Calculations on VCrCsO3F3 (space group No. 62) with r2SCAN+U yield a shear modulus of 44 GPa and a Young's modulus of 111 GPa.

With AMSET without the carriers' screening of phonons (r2SCAN's bands fitted to HSE06's, with spin-orbit coupling), we obtain for Sn2HfSe4 (space group No. 55) (temperature: 900, bands: hse06, carriers: electrons, doping: 19) a mobility of electrons at 900 K by AMSET of 6 cm²/(V s), a mobility of electrons at 900 K by AMSET along the second-best axis of 0.0 cm²/(V s), a share of polar phonons in the pure crystal's scattering of electrons at 900 K of 93 %, a rate at which polar phonons scatter electrons in the pure crystal at 900 K of 386.7 per ps, a mobility with 10¹⁹ electrons per cm³ at 900 K by AMSET of 6 cm²/(V s) and a conductivity with 10¹⁹ electrons per cm³ at 900 K by AMSET of 9 S/cm.

Calculations on CaMgTe2 (space group R-3m) with r2SCAN+rVV10 yield a bulk modulus of 46 GPa.

Calculations on HgRaKAs (space group No. 216) with DFT-HSE06 yield a calculated least direct gap of 1.54 eV.

With DFT-HSE06, we obtain for PbZnCs2 (space group No. 63) a calculated least direct gap of 0.62 eV, a calculated band gap with spin-orbit coupling of 0.58 eV, a density of 4.81 g/cm³ and an energy above competing phases of -4 meV/atom.

With r2SCAN+rVV10, we obtain for Ga2HgSi2Se2 (space group No. 166) a volume of 24.7 Å³ per atom.

Calculations on TaTiBa2O6 (space group No. 225) with DFT-r2SCAN (remark: the magnetic order is undecided) yield a net moment of 0.00 μB per atom.

Calculations on ScGeAsO6 (space group No. 149) (temperature: 300) with DFT-r2SCAN yield a lattice thermal conductivity along c at 300 K by the Boltzmann equation in r2SCAN of 12.74 W/(m K) and a rise in the lattice thermal conductivity in r2SCAN at 300 K with one isotope of each element of 1.3 %.

With DFT-r2SCAN, we obtain for Cs3Bi2V3O12 (space group Cc) a net moment of 0.00 μB per atom.

With DFT-r2SCAN, we obtain for the (041) surface of YNbB4 (space group Pbam) a work function of 3.84 eV.

With an optimally tuned hybrid with spin-orbit coupling, we obtain for TlBaMg3V3O12 (space group C2/c) a calculated band gap of 4.72 eV.

With r2SCAN+U, we obtain for V4Nb2O9 (space group No. 2) a volume of 11.0 Å³ per atom.

With DFT-r2SCAN, we obtain for AuCu9Ca2 (space group No. 187) a phonon-limited resistivity at 300 K along the best direction in r2SCAN of 4.70 μΩ cm, a ratio of the highest to the lowest resistivity by direction in r2SCAN of 2.04, a phonon-limited resistivity at 77 K by Ziman's formula in r2SCAN of 1.25 μΩ cm, a rise of the phonon-limited resistivity with temperature at 300 K in r2SCAN of 0.355 % per K, a Drude lifetime of the electrons at 300 K in r2SCAN of 18.3 fs and a plasma energy in r2SCAN of 6.13 eV.

With DFT-r2SCAN, we obtain for In2SnSe3 (space group P-3m1) an energy of formation of -0.49 eV per atom.

With r2SCANh, we obtain for TiBeLa3S7 (space group No. 173) a calculated least direct gap of 1.21 eV, a calculated band gap with spin-orbit coupling of 1.20 eV, a density of 4.30 g/cm³ and an energy above competing phases of 20 meV/atom.

Calculations on IrRe2B6 (space group No. 59) with DFT-r2SCAN yield a net moment of 0.00 μB per atom.